Computed values

Q: What does PET-OMat-S (machine-learned potential) give for FePtNi in P3m1, #156?
A: The elastic constant C$_{44}$ is 68.51 GPa, the Poisson's ratio ν$_{H}$ in the Hill approximation is 0.311, the longitudinal sound velocity v$_{l}$ (polycrystalline) is 4.829 km s⁻¹, the v$_{t}$ (polycrystal) is 2.530 km s⁻¹ and the θ$_{D}$ from elastic constants is 357.9 K.

Task: estimate the PET-OMat-S (machine-learned potential) result for FeCo$_{2}$Ni in P4/mmm, #123.
Answer: elastic constant C$_{44}$ 132.1 GPa and Poisson's ratio ν$_{H}$ in the Hill approximation 0.295

Task: estimate the GFN1-xTB (tight binding) result for Sn$_{5}$SiGe$_{6}$ in P3m1, #156.
Answer: elastic constant C$_{44}$ 16.62 GPa, Poisson's ratio ν$_{H}$ in the Hill approximation 0.399 and H$_{V}$ (empirical estimate) 2.061 GPa

Task: estimate the MACE-MPA-0 (machine-learned potential) result for RuRhCo$_{2}$ in P4/mmm, #123.
Answer: elastic constant C$_{44}$ 159.3 GPa, Poisson's ratio ν$_{H}$ in the Hill approximation 0.273, longitudinal sound velocity v$_{l}$ (polycrystalline) 6.120 km s⁻¹, v$_{t}$ (polycrystal) 3.421 km s⁻¹ and θ$_{D}$ from elastic constants 487.3 K

Q: What does PET-OMat-S (machine-learned potential) give for HfPdBi in I4mm, #107?
A: The elastic constant C$_{44}$ is 21.62 GPa, the Poisson's ratio ν$_{H}$ in the Hill approximation is 0.395, the longitudinal sound velocity v$_{l}$ (polycrystalline) is 3.019 km s⁻¹, the v$_{t}$ (polycrystal) is 1.260 km s⁻¹ and the θ$_{D}$ from elastic constants is 151.2 K.

Q: What does Stillinger-Weber (force field) give for HgZn$_{4}$S$_{5}$ in R3m, #160?
A: The elastic constant C$_{44}$ is 21.28 GPa.

Q: What does Stillinger-Weber (force field) give for HgZnTe$_{2}$ in P$\bar{4}$m2, #115?
A: The elastic constant C$_{44}$ is 18.10 GPa, the Poisson's ratio ν$_{H}$ in the Hill approximation is 0.342, the longitudinal sound velocity v$_{l}$ (polycrystalline) is 3.147 km s⁻¹, the v$_{t}$ (polycrystal) is 1.542 km s⁻¹ and the θ$_{D}$ from elastic constants is 164.3 K.

Q: What does PET-OMAD-S (machine-learned potential) give for Sn$_{2}$GeSi in P3m1, #156?
A: The elastic constant C$_{44}$ is 21.09 GPa, the Poisson's ratio ν$_{H}$ in the Hill approximation is 0.299 and the H$_{V}$ (empirical estimate) is 3.683 GPa.

Q: What does GGA-PBEsol give for In$_{2}$GaSb$_{3}$ in P3m1, #156?
A: The elastic constant C$_{44}$ is 20.40 GPa, the Poisson's ratio ν$_{H}$ in the Hill approximation is 0.284, the H$_{V}$ (empirical estimate) is 3.425 GPa, the longitudinal sound velocity v$_{l}$ (polycrystalline) is 3.651 km s⁻¹, the v$_{t}$ (polycrystal) is 2.005 km s⁻¹ and the θ$_{D}$ from elastic constants is 208.3 K.

Task: estimate the PET-OMat-S (machine-learned potential) result for Pt3NiAl6 in P3m1.
Answer: elastic constant C$_{44}$ 78.45 GPa

Task: estimate the PET-MAD-S 1.6 (machine-learned potential) result for HfSiC2 in R3m.
Answer: elastic constant C$_{44}$ 31.75 GPa, Poisson's ratio ν$_{H}$ in the Hill approximation 0.325, longitudinal sound velocity v$_{l}$ (polycrystalline) 5.747 km s⁻¹, v$_{t}$ (polycrystal) 2.927 km s⁻¹ and θ$_{D}$ from elastic constants 414.2 K

Q: What does EAM (force field) give for CoCu in P$\bar{3}$m1, #164?
A: The elastic constant C$_{44}$ is 47.46 GPa.

Task: estimate the SevenNet-l3i5 (machine-learned potential) result for zinc silicon nitride in R3m, #160.
Answer: elastic constant C$_{44}$ 69.44 GPa

Task: estimate the SevenNet-0+D3(BJ) (machine-learned potential) result for Y3ScIn4Al4N12 in P3m1.
Answer: elastic constant C$_{44}$ 86.65 GPa, highest phonon frequency at q = 0 for the cell used in the calculation 609.5 1/cm, mixing energy relative to ScInAlN$_{3}$ and YInAlN$_{3}$ in the P3m1 structure 5.628 meV atom⁻¹, Poisson's ratio ν$_{H}$ in the Hill approximation 0.319, longitudinal sound velocity v$_{l}$ (polycrystalline) 6.646 km s⁻¹ and v$_{t}$ (polycrystal) 3.426 km s⁻¹

Task: estimate the DFT-LDA result for In$_{5}$P$_{2}$As$_{2}$Sb in I$\bar{4}$m2, #119.
Answer: elastic constant C$_{44}$ 36.44 GPa, Poisson's ratio ν$_{H}$ in the Hill approximation 0.300, H$_{V}$ (empirical estimate) 4.210 GPa, longitudinal sound velocity v$_{l}$ (polycrystalline) 4.222 km s⁻¹, v$_{t}$ (polycrystal) 2.257 km s⁻¹ and θ$_{D}$ from elastic constants 248.6 K

Q: What does Stillinger-Weber (force field) give for ZnHg$_{3}$S$_{2}$Te$_{2}$ in P3m1, #156?
A: The elastic constant C$_{44}$ is 18.50 GPa and the highest phonon frequency at q = 0 for the cell used in the calculation is 396.2 1/cm.

Task: estimate the PET-OMat-S (machine-learned potential) result for PdNi in P-6m2.
Answer: elastic constant C$_{44}$ 44.49 GPa, Poisson's ratio ν$_{H}$ in the Hill approximation 0.360, longitudinal sound velocity v$_{l}$ (polycrystalline) 4.948 km s⁻¹, v$_{t}$ (polycrystal) 2.312 km s⁻¹ and θ$_{D}$ from elastic constants 326.9 K

Task: estimate the PET-MAD-S 1.6 (machine-learned potential) result for Ta$_{2}$W$_{2}$TiC$_{5}$ in I4/mmm, #139.
Answer: elastic constant C$_{44}$ 126.4 GPa, Poisson's ratio ν$_{H}$ in the Hill approximation 0.261, longitudinal sound velocity v$_{l}$ (polycrystalline) 6.272 km s⁻¹, v$_{t}$ (polycrystal) 3.569 km s⁻¹ and θ$_{D}$ from elastic constants 537.7 K

Task: estimate the PET-OMat-S+D3(BJ) (machine-learned potential) result for Ge3Si3N8 in P-6.
Answer: elastic constant C$_{44}$ 74.84 GPa

Task: estimate the MACE-MPA-0 (machine-learned potential) result for YSc$_{7}$N$_{8}$ in R$\bar{3}$m, #166.
Answer: elastic constant C$_{44}$ 149.6 GPa and Poisson's ratio ν$_{H}$ in the Hill approximation 0.170

Q: What does GGA-PBE give for Hg$_{2}$ZnSeTe$_{2}$ in I$\bar{4}$m2, #119 (remark: doubtful)?
A: The elastic constant C$_{44}$ is 22.16 GPa and the Poisson's ratio ν$_{H}$ in the Hill approximation is 0.329.

Task: estimate the r²SCAN result for LaSi$_{2}$NbO$_{8}$ in I$\bar{4}$m2, #119.
Answer: elastic constant C$_{44}$ 56.07 GPa, Poisson's ratio ν$_{H}$ in the Hill approximation 0.336, longitudinal sound velocity v$_{l}$ (polycrystalline) 7.610 km s⁻¹, v$_{t}$ (polycrystal) 3.782 km s⁻¹ and θ$_{D}$ from elastic constants 554.2 K

Q: What does GGA-PBE give for copper aluminum ditelluride in P3m1, #156 (remark: doubtful)?
A: The elastic constant C$_{44}$ is 14.74 GPa and the Poisson's ratio ν$_{H}$ in the Hill approximation is 0.331.

Q: What does MACE-MPA-0 (machine-learned potential) give for Zr3C in P6322?
A: The elastic constant C$_{44}$ is 35.53 GPa, the highest phonon frequency at q = 0 for the cell used in the calculation is 440.4 1/cm, the Poisson's ratio ν$_{H}$ in the Hill approximation is 0.343, the longitudinal sound velocity v$_{l}$ (polycrystalline) is 5.109 km s⁻¹, the v$_{t}$ (polycrystal) is 2.498 km s⁻¹ and the θ$_{D}$ from elastic constants is 314.0 K.

Task: estimate the MACE-MPA-0 (machine-learned potential) result for Y$_{2}$CSe in R$\bar{3}$m, #166.
Answer: elastic constant C$_{44}$ 71.97 GPa

Q: What does GGA-PBE give for magnesium germanium nitride in P3m1, #156?
A: The elastic constant C$_{44}$ is 54.83 GPa, the Poisson's ratio ν$_{H}$ in the Hill approximation is 0.268, the longitudinal sound velocity v$_{l}$ (polycrystalline) is 7.234 km s⁻¹, the v$_{t}$ (polycrystal) is 4.070 km s⁻¹ and the θ$_{D}$ from elastic constants is 583.6 K.

Task: estimate the EAM (force field) result for Co$_{2}$PtAl in I4/mmm, #139.
Answer: elastic constant C$_{44}$ 78.53 GPa, Poisson's ratio ν$_{H}$ in the Hill approximation 0.362, longitudinal sound velocity v$_{l}$ (polycrystalline) 4.769 km s⁻¹, v$_{t}$ (polycrystal) 2.216 km s⁻¹ and θ$_{D}$ from elastic constants 315.5 K

Q: What does EAM (force field) give for Co4CuAg3 in P-6m2?
A: The elastic constant C$_{44}$ is 35.54 GPa, the highest phonon frequency at q = 0 for the cell used in the calculation is 248.1 1/cm and the mixing energy relative to CoAg and CoCu in the P$\bar{6}$m2 structure is 18.66 meV atom⁻¹.

Task: estimate the Stillinger-Weber (force field) result for Zn$_{5}$S$_{4}$Se in R3m, #160.
Answer: elastic constant C$_{44}$ 25.24 GPa

Task: estimate the PET-OMAD-S (machine-learned potential) result for Cd$_{4}$Hg$_{4}$Te$_{3}$SSe$_{4}$ in R3m, #160.
Answer: elastic constant C$_{44}$ 10.67 GPa, highest phonon frequency at q = 0 for the cell used in the calculation 246.3 1/cm and mixing energy relative to CdHgSSe and CdHgTeSe in the R3m structure 5.902 meV atom⁻¹

Task: estimate the MACE-MPA-0 (machine-learned potential) result for CdCuSe$_{2}$ in R3m, #160.
Answer: elastic constant C$_{44}$ 8.70 GPa, Poisson's ratio ν$_{H}$ in the Hill approximation 0.388, longitudinal sound velocity v$_{l}$ (polycrystalline) 3.236 km s⁻¹, v$_{t}$ (polycrystal) 1.385 km s⁻¹ and θ$_{D}$ from elastic constants 159.1 K

Task: estimate the SevenNet-0 (machine-learned potential) result for Pd$_{3}$Au$_{2}$CuSn$_{6}$ in P$\bar{3}$m1, #164.
Answer: elastic constant C$_{44}$ 20.93 GPa and Poisson's ratio ν$_{H}$ in the Hill approximation 0.425